## MgB2GeN4 (I-42m)
DFT (PBEsol) results
ΔH_f: -0.58 eV atom⁻¹

## MoPt2Cu (Pmmm)
PET-OMat-S (machine-learned potential) results
ΔH_f: -0.24 eV atom⁻¹

## RhPt5 (C2/m)
AM05 results
remark: doubtful: it includes the strain energy of another functional's geometry
ΔH_f: 0.00 eV atom⁻¹

## chalcopyrite-type zinc germanium phosphide
r2SCAN meta-GGA results
ΔH_f: -0.29 eV atom⁻¹
experiment: formation enthalpy = -96.7 kJ/mol, or -0.251 eV/atom

## Mo2GaC (R3m)
RPA@r²SCAN results
ΔH_f: -0.15 eV atom⁻¹

## HfNbSnS6 (R3)
r²SCAN+D3(BJ) results
ΔH_f: -1.18 eV atom⁻¹

## Mg3O2Se (Cc)
SevenNet-l3i5 (machine-learned potential) results
ΔH_f: -2.01 eV atom⁻¹

## Cs2LiAlCl6 (Fm-3m)
r2SCAN meta-GGA results
ΔH_f: -2.08 eV atom⁻¹

## Li2TiTeO6 (R3)
DFT (PBEsol) results
ΔH_f: -2.06 eV atom⁻¹

## Ca2AuZn2 (Immm)
r2SCAN meta-GGA results
ΔH_f: -0.49 eV atom⁻¹

## Ta3NbV4Al4 (Pmm2)
optB86b-vdW results
remark: doubtful: it includes the strain energy of another functional's geometry
ΔH_f: -0.19 eV atom⁻¹

## SnSSe (P3m1)
RPA@r²SCAN results
ΔH_f: -0.52 eV atom⁻¹

## CaInI3 (Cmcm)
vdW-DF-cx results
ΔH_f: -1.60 eV atom⁻¹

## SrPtAl2 (R3m)
BEEF-vdW results
ΔH_f: -0.71 eV atom⁻¹

## SrZn2Ag3 (P6/mmm)
DFT (PBEsol) results
ΔH_f: -0.22 eV atom⁻¹

## CsZnGaF6 (P312)
r2SCAN meta-GGA results
ΔH_f: -2.88 eV atom⁻¹